Computed values

r²SCAN run on B-O5Ta2 in C2/c, Mo_i finished: Bader charge on Mo for defect charge state q = +6 = 2.88 e, Bader charge on Mo for defect charge state q = +5 = 2.61 e, Bader charge on Mo for defect charge state q = +4 = 2.31 e, Bader charge on Mo for defect charge state q = +3 = 1.99 e, Bader charge on Mo for defect charge state q = +2 = 1.76 e, Bader charge on Mo for defect charge state q = +1 = 1.53 e
r²SCAN+rVV10 run on InSb-I, Mo_In finished: Bader charge on Mo for defect charge state q = +1 = 0.62 e
r²SCAN run on diamond-cubic Ge in Fd-3m, interstitial Mo finished: Bader charge on Mo for defect charge state q = +1 = 0.46 e
r²SCAN+rVV10 run on adatom on Mo(110), added Mo atom (originally bonded to 4 Mo) carrying 3 acac, periodic surface cell, 1.75 nm² in area (remark: a state may be metastable) finished: Bader atomic charge of Mo = 1.49 e, sum of the Bader charges of the ligands = -4.23 e, outward displacement Δz of the molybdenum atom = 0.27 Å, shortest surface bond of the Mo atom = 2.60 Å, number of bonds still linking the Mo atom to the surface = 2
r²SCAN run on Al2MgO4 spinel, Mo_Al finished: Bader charge on Mo for defect charge state q = +3 = 2.93 e, Bader charge on Mo for defect charge state q = +2 = 2.65 e, Bader charge on Mo for defect charge state q = +1 = 2.28 e, Bader charge on Mo for defect charge state q = 0 = 1.84 e, Bader charge on Mo for defect charge state q = -1 = 1.29 e
r²SCAN run on cubic CeO2, Mo_Ce finished: Bader charge on Mo for defect charge state q = +2 = 2.82 e, Bader charge on Mo for defect charge state q = 0 = 2.53 e
r²SCAN run on zinc-blende GaP, Mo_Ga finished: Bader charge on Mo for defect charge state q = +1 = 1.07 e, Bader charge on Mo for defect charge state q = 0 = 0.94 e, Bader charge on Mo for defect charge state q = -1 = 0.80 e
r²SCAN run on alpha-Al2O3 in R-3c, interstitial Mo (remark: may be far off, from a poor partition) finished: Bader charge on Mo for defect charge state q = +6 = 2.85 e, Bader charge on Mo for defect charge state q = +2 = 1.10 e, Bader charge on Mo for defect charge state q = +1 = 0.52 e, Bader charge on Mo for defect charge state q = 0 = -0.05 e, Bader charge on Mo for defect charge state q = -4 = -2.28 e
r²SCAN run on cubic O3Y2 in Ia-3, Mo_i finished: Bader charge on Mo for defect charge state q = +6 = 2.76 e, Bader charge on Mo for defect charge state q = +5 = 2.46 e, Bader charge on Mo for defect charge state q = +4 = 2.12 e, Bader charge on Mo for defect charge state q = +3 = 1.72 e, Bader charge on Mo for defect charge state q = +2 = 1.31 e, Bader charge on Mo for defect charge state q = +1 = 0.91 e
r²SCAN run on wurtzite AlN in P63mc, interstitial Mo finished: Bader charge on Mo for defect charge state q = +3 = 1.29 e, Bader charge on Mo for defect charge state q = +2 = 0.77 e, Bader charge on Mo for defect charge state q = +1 = 0.21 e, Bader charge on Mo for defect charge state q = 0 = -0.36 e
r²SCAN run on ScAl7N8 in Cm, interstitial Mo, an ordered alloy finished: Bader charge on Mo for defect charge state q = +5 = 2.01 e, Bader charge on Mo for defect charge state q = +3 = 1.33 e, Bader charge on Mo for defect charge state q = +2 = 0.83 e, Bader charge on Mo for defect charge state q = +1 = 0.36 e, Bader charge on Mo for defect charge state q = 0 = -0.12 e
r²SCAN run on polar orthorhombic HfO2 in Pca2_1, Mo_i finished: Bader charge on Mo for defect charge state q = +6 = 2.79 e, Bader charge on Mo for defect charge state q = +5 = 2.51 e, Bader charge on Mo for defect charge state q = +4 = 2.18 e, Bader charge on Mo for defect charge state q = +3 = 1.82 e, Bader charge on Mo for defect charge state q = +2 = 1.41 e, Bader charge on Mo for defect charge state q = +1 = 1.11 e
r²SCAN+rVV10 run on ordered In0.75Al0.25As in P-43m, Mo_Al, atomically ordered alloy finished: Bader charge on Mo for defect charge state q = +1 = 0.97 e
r²SCAN run on wurtzite OZn in P6_3mc, Mo_Zn finished: Bader charge on Mo for defect charge state q = +4 = 2.73 e, Bader charge on Mo for defect charge state q = +3 = 2.51 e, Bader charge on Mo for defect charge state q = +2 = 2.15 e
r²SCAN run on N2OSi2 in Cmc2_1, Mo_i finished: Bader charge on Mo for defect charge state q = -3 = -0.22 e
r²SCAN run on 3C-CSi in F-43m, Mo_i finished: Bader charge on Mo for defect charge state q = +4 = 0.85 e, Bader charge on Mo for defect charge state q = +3 = 0.61 e, Bader charge on Mo for defect charge state q = +1 = -0.01 e, Bader charge on Mo for defect charge state q = 0 = -0.42 e
r²SCAN run on tetragonal perovskite BaO3Ti, Mo_Ba (remark: the perfect host is probably unstable at 0 K) finished: Bader charge on Mo for defect charge state q = +4 = 2.77 e, Bader charge on Mo for defect charge state q = +3 = 2.44 e, Bader charge on Mo for defect charge state q = +2 = 2.18 e
r²SCAN run on α-BeO, Mo_i (remark: this charge state isn't settled) finished: Bader charge on Mo for defect charge state q = -2 = -1.36 e